DFT results

| Crystal | Symmetry | Functional | Shear modulus [GPa] | Young's modulus [GPa] |
|---|---|---|---|---|
| In4Se3S | #186 | r²SCAN+rVV10 | 16 | 40 |
| Ca3GaO | #221 | r2SCAN | 43 | 103 |
| NaLi2Ga9Sn3P12 | #156 | r²SCAN+rVV10 | 32 | 82 |
| Ta8MoGa2Ge | #66 | r2SCAN | 62 | 169 |
| Ni2Be3Si | #164 | PBEsol | 79 | 208 |
| NiAs-type BeTe | - | r²SCAN+rVV10 | 17 | 48 |
| Re3CO | #164 | r2SCAN | 75 | 190 |
| Zn3BeS4 | P-4m2 | r2SCAN | 41 | 106 |
| HgIn2Se2 | #187 | r2SCAN | 9 | 23 |
| BaCe2O2Te2 | #139 | r2SCAN | 29 | 75 |
| Zn5SeS4 | #82 | r2SCAN | 35 | 90 |
| Mg3CdTe4 | P-43m | r²SCAN+rVV10 | 13 | 36 |
| RuAsTe | #14 | r²SCAN+rVV10 | 91 | 222 |
| B20 CoSi | P213 | r2SCAN | 132 | 337 |
| KSc4SbS4 | #194 | r2SCAN | 46 | 113 |
| In2Ga2SnTe4 | C2 | r²SCAN+rVV10 | 18 | 45 |
| Tl4Si2Te5Se | #2 | r²SCAN+rVV10 | 12 | 31 |
| KLiSi2 | #142 | r2SCAN | 10 | 24 |
| Gd4Al4O11 | #6 | r2SCAN | 113 | 280 |
| Sc3O4 | I-43m | r2SCAN | 62 | 158 |
| Sc2SbTe | #194 | r2SCAN | 41 | 104 |
| Be3SiAs2Te2 | #115 | r²SCAN+rVV10 | 53 | 127 |
| Ca4PbTe5 | #166 | r²SCAN+rVV10 | 27 | 66 |
| InN | #160 | r2SCAN | 56 | 148 |